Calculations on a (0 0 1)-oriented RhSn4 surface in I41/acd, #142 (slab thickness = 11.6 Å) with HSE yield a calculated band-gap energy of 0.0 eV. With LDA, we obtain for the (100) surface of CuAuSn in I4/mmm (4.1 Å film) a calculated band-gap energy of 0.0 eV. Calculations on Zn6S2SeTe3 in Cm with revPBE0 yield a calculated band-gap energy of 2.6 eV. With PET-OMat-S (machine-learned potential), we obtain for CaIn2Ga2 in I4/mmm a lowest optical-branch frequency at the BZ center (negative for an imaginary mode) of 31.09 cm-1. With r²SCAN, we obtain for a (1 0 1)-oriented Mg4AgGa5 surface in P4/mmm, #123 (slab thickness = 11.9 Å) (remark: doubtful: the cells may differ in a second way, such as a distortion that only some of them made, so their differences needn't come from the stated change) a surface energy per unit area of 0.8 J/m2. Calculations on a neutral vacant selenium site (VSe) in a sheet of ordered InSe0.5S0.5 (32-site supercell, all Δμ = 0 relative to the elemental phases) with WC (remark: doubtful: it includes the strain energy of another functional's geometry) yield an E_f of 2.2 eV. With AM05, we obtain for iridium replacing tungsten (IrW) in WO3 in P-421m, #113 (substituted fraction x = 1/8) (remark: doubtful: the moment doesn't fit the electron count, so bands are partly filled on this k-mesh) a total magnetization of the cell of 2.334 Bohr magnetons and a max. atomic spin moment m_s of 0.900 Bohr magnetons. Calculations on Ta2WMo2S10 in Cm, #8 with rVV10 yield a mean atomic volume of 19 A^3/atom. With GGA-PBEsol, we obtain for the neutral hydrogen interstitial (H_i) in IrPt3 in Pm-3m, #221 (32-atom supercell) a density of states within about 0.4 eV of the Fermi energy of 1.352 states/eV per atom. Calculations on a neutral Se vacancy in Sr3SSe2 in Immm (30-atom cell) with r²SCAN yield an average displacement of first-nearest-neighbor atoms away from the defect site of -0.025 angstrom and a maximum host-atom displacement of 0.036 angstrom. Calculations on a (11-20)-oriented Sc2SbS surface in R3m, #160 (slab thickness = 5.6 Å) with r2SCAN+SOC yield a density of states within about 0.2 eV of the Fermi energy of 0.600 states/eV per atom. Calculations on LaLuO3 in C2/m with PBEsol+D3(BJ) (remark: doubtful) yield an orientationally averaged effective hole mass (harmonic average) of 2.165 m_e. With HSE, we obtain for a (100) film of Pt5Ag6 (about 9 Å thick ({211} on the underlying cubic axes)) (remark: doubtful) an E_vac − E_F of 5.2 eV. Calculations on a (1 0 0)-oriented ordered Ba0.75Sr0.25 surface in C2/m, #12 (slab thickness = 6.1 Å) with vdW-DF (remark: doubtful) yield an E_vac − E_F of 0.5 eV. With HISS, we obtain for a (1 0 0)-oriented SrAg2SbAs surface in P4/nmm, #129 (slab thickness = 6.9 Å) an E_vac − E_F of 4.5 eV. Calculations on arsenic replacing nickel (AsNi) in 2H-BaNiO3 (substituted fraction x = 1/6) with SCAN+rVV10 yield a total magnetization of the cell of 1 Bohr magnetons and a max. atomic spin moment m_s of 0.547 Bohr magnetons.